{"compound": "gas-phase dissociative ionization e⁻ + SiCl2(NHMe2) → SiCl(NHMe2) + Cl⁺ + 2 e⁻", "method": "CCSD(T)//ωB97X-D3(BJ)", "remark": "not checked against measurements", "thermochemical threshold energy at 0 K [eV]": 17.35}
{"compound": "Hf0.5Zr0.5O2 with tungsten on 12.5% of its cation sites and charge-compensating vacancies on 6.25% of its cation sites, in the polar orthorhombic Pca2_1 phase", "system": "fully relaxed Zr14Hf12W4O64 supercell, one special quasi-random structure", "method": "r²SCAN+rVV10", "remark": "the polar phase is strongly distorted", "mean Born effective charge of W [e]": 7.01, "mean Born effective charge of Hf [e]": 5.33, "mean Born effective charge of Zr [e]": 5.41, "mean Born effective charge of O [e]": -2.62}
{"compound": "dimerized Si(100)-(2×1) surface saturated with one H atom per dimer atom", "system": "reaction Si-H* + MoOF4 → Si-(MoOF4·H)*, 1.18 nm² supercell", "method": "r²SCAN+rVV10", "remark": "this method missed its lab check on barriers", "transition-state energy (relative to the separated reactants) [eV]": 0.64}
{"compound": "atomic N adsorbed on hydroxylated wurtzite ZnO(10-10), with 3.0 terminal OH, 3.0 bridging OH and 3.0 H2O per nm²", "system": "adsorbate loading of 0.75 per nm²", "method": "HSE06-D3//r²SCAN+rVV10", "remark": "not checked against measurements; at best metastable, as a reacted form is lower in r2SCAN+rVV10; a bond of the surface opens", "adsorption energy (negative if bound) [eV]": -0.97, "adsorption energy (against half a free N2 molecule) [eV]": 3.94}
{"compound": "pseudomorphic Ru/Cu(111)", "method": "rev-vdW-DF2", "remark": "the same calculation in r2SCAN+rVV10 missed its lab check on wetting", "energy per atom to add monolayer 1 from the unstrained bulk metal (negative if it wets) [eV]": 0.93, "energy per atom to add monolayer 2 from the unstrained bulk metal [eV]": 0.17, "energy per atom to add monolayer 3 from the unstrained bulk metal [eV]": 0.26, "change in surface energy from the first monolayer, against the bulk metal [J/m²]": 2.66, "binding energy per atom of the first monolayer against free atoms (positive if bound) [eV]": 6.23, "energy per atom to bury the first monolayer under the substrate's top layer [eV]": -0.13}
{"compound": "C", "space_group": "Fd-3m, cubic", "system": "point defect F_i, in the energetically most favorable arrangement on its migration route", "method": "HSE06", "remark": "the same calculation in r2SCAN missed its lab check", "lowest principal value of the elastic dipole (positive if it expands the crystal) (charge +1, Fermi level at the valence band top) [eV]": 9.2, "middle principal value of the elastic dipole (positive if it expands the crystal) (charge +1, Fermi level at the valence band top) [eV]": 11.4, "highest principal value of the elastic dipole (positive if it expands the crystal) (charge +1, Fermi level at the valence band top) [eV]": 68.8}
{"compound": "amorphous InGaZnO4 quenched at 270 K/ps", "system": "Zn atom (neighbours O at 1.89, 1.97 and 1.99 Å; H at 1.66 Å; nearest metal Zn at 2.84 Å; 1.66 Å from the defect) at an O vacancy holding one H (charge +1; as H on metal; the missing O was bonded to 2 In and 2 Zn; nearest metals Zn at 1.8 Å, Zn at 1.8 Å, In at 2.6 Å, In at 2.7 Å and Ga at 2.8 Å)", "method": "LAK on r²SCAN geometries", "remark": "such values missed their lab check; a learned potential made the glass", "quadrupole coupling C_Q of ⁶⁷Zn [MHz]": 10.8, "field-gradient asymmetry η": 0.75}
{"compound": "aqueous-phase oxidation by peroxyacetic acid of the Si-Si bond in silicon modeled as a SiH2(OH)-Si(SiH3)3 cluster", "system": "stepwise oxidative pathway, 1 M etchant, 3 added explicit waters", "method": "ωB97M-V/SMD//B3LYP-D4", "remark": "this method missed its lab check; in ωB97M-V/SMD it lies below a neighboring minimum, so is no barrier from that side", "Gibbs energy of the first transition state relative to the separated reactants (Si-O forms and H transfer, 25 °C) [kJ/mol]": 64.9}
{"compound": "RuBr2⁻ + O dissociation channel of electron attachment to an isolated RuOBr2 molecule", "method": "CCSD(T)//ωB97X-D3(BJ)", "remark": "not checked against measurements; some of this molecule's thresholds have a large triples correction; a ground state's spin is unsure; spin-contaminated", "thermochemical threshold energy at 0 K [eV]": 1.65}
{"compound": "CuAu-ordered Ga0.5Al0.5As", "space_group": "P-4m2, tetragonal", "system": "point defect C_Ga, ordered alloy", "method": "HSE06", "remark": "this method missed its lab check", "highest stable charge [e]": 1, "lowest stable charge [e]": -1}
{"compound": "a free-standing (112) film of 8 cation layers cut from tetragonal (P42/nmc) Hf0.5Zr0.5O2", "system": "indexed on a 3.6 × 3.6 × 5.2 Å cell, Hf and Zr in alternate planes, with 3 HCl taken up on each face per 37 Å² cell", "method": "one-shot HSE06 on r²SCAN+rVV10 orbitals and geometries", "remark": "not checked against measurements; it may have no barrier to the lower form; rough, as the bare film leaves this phase; only metastable", "energy change from the bare film (per HCl taken up, negative if favorable) [eV]": -1.155}
{"compound": "wurtzite AlN with Sc on 45.8% of the cation sites", "system": "stress-free, one quasi-random Al26Sc22N48 cell, single domain", "method": "r²SCAN+rVV10", "remark": "functionals disagree widely", "piezoelectric constant e33 [C/m²]": 3.36}